Computed values

Task: estimate the r2SCAN result for orthorhombic BaCuAs2 (space group Fmm2, No. 42).
Answer: imaginary part of the interband dielectric function at 3 eV 9.5 and imaginary part of the interband dielectric function at 5 eV 7.5